InGa7Se8 in P1, neutral Ga vacancy (site 2 of 7), 32-atom cell, from the pure elements
functional: PET-OMat-S+D3(BJ) (machine-learned potential)
ΔE_f: 1.76 eV

RbAsF6 in R-3, (11-20) surface, 7.6 Å film
functional: HSE06@PBE
theoretical E_g (direct): 8.231 eV

NiCoSi4 in No. 123, Mn at the Ni position (Mn_Ni), 1 in 4
functional: MACE-MPA-0 (machine-learned potential)
energy of substitution: 0.57 eV

Hg2Cs in No. 227
functional: GGA-PBE
unit cell dimension a: 9.773 Å